Computed values

With PET-OMat-S+D3(BJ) (machine-learned potential), we obtain for Sb$_2$Se$_2$Te (R3m, no. 160) (+0.75% [11-20]/[1-100] shear strain) an energy relative to the unstrained cell of 0.129 meV/atom and a shear stress of 0.194 GPa.
Calculations on Ga$_5$InAsSb$_5$ (P3m1, no. 156) (uniaxial [0001] strain of +2.4%) with r2SCAN-L yield an energy relative to the unstrained cell of 2.827 meV/atom and a uniaxial stress, positive in tension of 2.173 GPa.
With DFT (PBEsol), we obtain for Nb5Te4 (I4/m) (+3% uniaxial strain along [001], other dimensions held) (remark: doubtful) an energy relative to the unstrained cell of 7.909 meV/atom.
With Stillinger-Weber (force field), we obtain for Zn$_6$HgCdTe$_8$ (Cm, no. 8) (uniaxial [010] strain of -3%) an energy relative to the unstrained cell of 4.371 meV/atom and a uniaxial stress, positive in tension of -1.488 GPa.
With HSE06+D3, we obtain for 1T-HfSe2 (P-3m1) (+4.5% uniaxial strain along [1-100]) (remark: doubtful: two programs disagree under rev-vdW-DF2) an energy relative to the unstrained cell of 17.31 meV/atom.
Calculations on B19 PdTi (-3.6% strain along the [100] axis, no transverse cell relaxation) with r2SCAN meta-GGA (remark: doubtful) yield an energy relative to the unstrained cell of 17.16 meV/atom.
Calculations on Al$_2$MoTi$_3$ (P-3m1, no. 164) (uniaxial [0001] strain of -0.75%) with MS-B86bl yield an energy relative to the unstrained cell of 1.031 meV/atom and a uniaxial stress, positive in tension of -2.368 GPa.
With PET-OMat-S (machine-learned potential), we obtain for MgCaSb (I4/mmm, no. 139) (uniaxial [001] strain of -1%) an energy relative to the unstrained cell of 0.748 meV/atom and a uniaxial stress, positive in tension of -0.884 GPa.
With PET-OMat-S (machine-learned potential), we obtain for wurtzite InN (P63mc) (+3.38% shear strain between [1-100] and [11-20]) an energy relative to the unstrained cell of 3.238 meV/atom and a shear stress of 1.899 GPa.
With SevenNet-0 (machine-learned potential), we obtain for SnPb$_5$Se$_6$ (P-3m1, no. 164) (under biaxial strain of +3% in the (11-20) plane) an energy relative to the unstrained cell of 10.68 meV/atom and a mean in-plane stress, positive in tension of 1.877 GPa.
Calculations on SnGe4Si7 (Cm) (-3% biaxial strain in the (010) plane, other dimensions held) with DFT-LDA yield an energy relative to the unstrained cell of 26.46 meV/atom and a mean in-plane stress, positive in tension of -6.886 GPa.
Calculations on Al$_5$In$_2$As$_4$Sb$_3$ (R3m, no. 160) (uniaxial [0001] strain of +0.75%) with DFT (PBEsol) yield an energy relative to the unstrained cell of 0.460 meV/atom and a uniaxial stress, positive in tension of 0.736 GPa.
With PET-OMAD-S (machine-learned potential), we obtain for GaIn$_2$Sc$_4$N$_7$ (I4mm, no. 107) (uniaxial [001] strain of +0.8%) an energy relative to the unstrained cell of 0.504 meV/atom and a uniaxial stress, positive in tension of 1.808 GPa.
With PET-OMat-S (machine-learned potential), we obtain for InTi$_4$N$_2$S (P-6m2, no. 187) (under biaxial strain of -1.2% in the (11-20) plane) an energy relative to the unstrained cell of 3.799 meV/atom and a mean in-plane stress, positive in tension of -3.899 GPa.
With HSE06 hybrid DFT, we obtain for Au$_4$Ti (I4/m, no. 87) (under biaxial strain of -2% in the (001) plane) an energy relative to the unstrained cell of 2.688 meV/atom and a mean in-plane stress, positive in tension of -1.580 GPa.
With DFT (PBEsol), we obtain for Al$_3$Cu$_2$NiZrSc$_2$ (Amm2, no. 38) (under biaxial strain of +2.25% in the (100) plane) (remark: doubtful) an energy relative to the unstrained cell of 3.683 meV/atom.
Calculations on CdPb$_3$SeTe$_3$ (Cm, no. 8) (under biaxial strain of +3% in the (001) plane) with DFT (PBEsol) yield an energy relative to the unstrained cell of 12.81 meV/atom and a mean in-plane stress, positive in tension of 2.134 GPa.
Calculations on MgNa$_4$Si$_2$Se$_6$ (C2, no. 5) (uniaxial [100] strain of -3%) with PET-OMat-S (machine-learned potential) yield an energy relative to the unstrained cell of 3.661 meV/atom and a uniaxial stress, positive in tension of -1.606 GPa.
Calculations on Sn$_2$Te$_3$ (P1, no. 1) (biaxially strained by +1% in the (001) plane, cell otherwise fixed) with r2SCAN meta-GGA yield an energy relative to the unstrained cell of 0.632 meV/atom and a mean in-plane stress, positive in tension of 0.301 GPa.
With PET-OMat-S (machine-learned potential), we obtain for CrTa$_{11}$ (Cmmm, no. 65) (biaxially strained by +1.6% in the (100) plane, cell otherwise fixed) an energy relative to the unstrained cell of 10.79 meV/atom and a mean in-plane stress, positive in tension of 5.934 GPa.
With PET-OMat-S (machine-learned potential), we obtain for B27 titanium monosilicide (+4.5% [001]/[010] shear strain) an energy relative to the unstrained cell of 7.740 meV/atom and a shear stress of 3.747 GPa.
Calculations on antifluorite potassium chlorostannate (biaxially strained by +2% in the (001) plane, cell otherwise fixed) with r2SCAN meta-GGA yield an energy relative to the unstrained cell of 1.585 meV/atom and a mean in-plane stress, positive in tension of 0.634 GPa.
With HSE06 hybrid DFT, we obtain for double perovskite La$_2$MgGeO$_6$ (under biaxial strain of -3% in the (0001) plane) (remark: doubtful: two programs disagree under PBEsol) an energy relative to the unstrained cell of 25.60 meV/atom.
Calculations on 87R-carborundum (biaxially strained by +2.4% in the (11-20) plane, cell otherwise fixed) with r2SCAN meta-GGA yield an energy relative to the unstrained cell of 21.31 meV/atom and a mean in-plane stress, positive in tension of 13.13 GPa.